Simulation summary

Crystal	System	Functional	Minimum bond length from adsorbed-species nickel to surface aluminum [angstrom]	Minimum bond length from adsorbed-species oxygen to surface aluminum [angstrom]	Minimum bond length from adsorbed-species nitrogen to surface aluminum [angstrom]	Maximum C–C bond distance in the adsorbate [angstrom]	Maximum C-O bond length within the adsorbate [angstrom]	d(Ni–N) in the adsorbate [angstrom]
Ni(dmap)2 adsorbed on Al-terminated Ni2Al3(10-11)	dmap: 1-dimethylamino-2-propoxide	rev-vdW-DF2	2.34	1.82	2.29	1.54	1.43	2.12